Calculated properties

orthorhombic Al3HfNiRh2Zr2 (Amm2, no. 38); WC (remark: doubtful: it includes the strain energy of another functional's geometry); heat of formation: -0.80 eV/atom
cubic Laves phase Cr2Nb; vdW-DF-cx; D(E) averaged from about 0.4 eV below to about 0.4 eV above E_F: 1.133 states/eV per atom
LaIn2BiSe4 (P2/m); GW (G₀W₀@r2SCAN); calculated band-gap energy: 0.41 eV
monoclinic Ca2Rh2Sb (1 0 0) surface (C2/c, no. 15), 14.4 Å film; r2SCAN; E_vac − E_F: 3.30 eV
rhombohedral Ba2IrS6Sr2 (R32, no. 155); PBEsol; heat of formation: -1.60 eV/atom
monoclinic GaGeSnY2 (Cm, no. 8); PBEsol; atomic volume: 22.8 A^3/atom
trigonal Ba3Hf2O9Y (P-3m1, no. 164), neutral V_{Hf}, 30-atom cell; r2SCAN; mean radial displacement of the defect's first coordination shell (positive outward): 0.107 Å; largest displacement magnitude among host-lattice atoms: 0.379 Å
orthorhombic Cs4Li2Na2Se3Te (Fmm2, no. 42); PBEsol; heat of formation: -1.10 eV/atom